DFT results

Compound & Space group & Case & Method & m_O at the fault-plane nearest site [Bohr magnetons] & μ(O) far from the fault [Bohr magnetons] \\
\hline
carbon (C) & Fd-3m, cubic & oxygen on a carbon site at a coherent twin boundary (CTB) on (111), net charge 0 e & r²SCAN & 0.00 & 0.00 \\